At the DFT (LDA) level, Cs2MgFeH6 (P-3m1) shows a G_Hill of 13.74 GPa, a VRH Young's modulus of 34.87 GPa, an elastic stiffness c11 of 39.58 GPa, an elastic stiffness c12 of 18.97 GPa, an elastic stiffness c13 of 0.70 GPa and an elastic stiffness c33 of 119.0 GPa.
At the r2SCAN+rVV10 level, the (100) face of PbSr4Se5 (I4/m) (slab thickness = 9.8 Å) shows an E_surf of 0.63 J/m^2.
At the r2SCAN+rVV10+SOC level, Sr-site Lu in Bi4Mg5Sr (P-3m1) (site fraction 1/4) shows a calculated energy of the lowest unoccupied state relative to the highest occupied state of 0.000 eV.
According to DFT (r2SCAN), a neutral Al vacancy (site 1 of 2) in TaRu5Al4 (P-1) (30-atom cell) has a mean outward NN displacement Δr around the defect of -0.038 angstrom and a displacement d_max of the most displaced host atom of 0.083 angstrom.
At the BEEF-vdW level, a neutral W vacancy defect in CrMo2WN4 (P-6m2) (32 atoms per supercell) shows an average DOS within approximately ±0.4 eV of the Fermi level of 0.529 states/eV per atom.
According to DFT (r2SCAN), GaBAl3N5 (Cm) has an electron band mass of 0.39 m0.
According to HISS, the (100) face of AlCd2AgSe4 (I-42m) (slab thickness = 15.0 Å) has a calculated lowest direct band-gap energy E_dir of 2.241 eV.
At the hybrid DFT (HSE06) level, Ge-site Ag in phenacite-type germanium nitride (x_Ag = 16.7%) shows a calculated widest gap in the density of states around E_F of 0.942 eV and a calculated energy of the lowest unoccupied state relative to the highest occupied state of 0.000 eV.